DFT results

the gas-phase ligand exchange Nb((CH3)3CN)(N(CH3)2)3 + Zn(C2H5)2 → Nb((CH3)3CN)(N(CH3)2)2(C2H5) + Zn(N(CH3)2)(C2H5)
functional: ωB97X-D3(BJ)
Nb-N distance (reacting bond in the first reactant): 2.00 Å
Nb-N Mayer bond order (reacting bond in the first reactant): 0.85
Hirshfeld charge on the Nb in the first reactant: 0.78 e
Zn-C distance (reacting bond in the second reactant): 1.96 Å
Zn-C Mayer bond order (reacting bond in the second reactant): 0.97
Hirshfeld charge on the Zn in the second reactant: 0.48 e